DFT results

Q: What does r2SCAN give for Sr2LaOsO6 in P21/c?
A: The magnetic moment is 0.00 μB/atom.

Q: What does r2SCAN give for Pd3As2 in Ibam?
A: The width of hyperbolic range is 0.00 eV and the mean interband ε2 from 800 to 2500 nm is 43.

Task: estimate the r2SCAN result for Pd14PtZn in Amm2.
Answer: electrons per atom (filled shells, Pd 4d) 9.3, band centre from the Fermi level (filled shells, Pd 4d) -2.59 eV, electrons per atom (filled shells, Pt 5d) 9.0, band centre from the Fermi level (filled shells, Pt 5d) -3.02 eV, electrons per atom (filled shells, Zn 3d) 10 and band centre from the Fermi level (filled shells, Zn 3d) -6.97 eV

Q: What does r2SCAN give for YAg2Zn10 in Fmmm?
A: The nearest neighbours (Zn–Zn) is 2.56 Å, the nearest neighbours (Ag–Zn) is 2.64 Å and the nearest neighbours (Y–Zn) is 3.14 Å.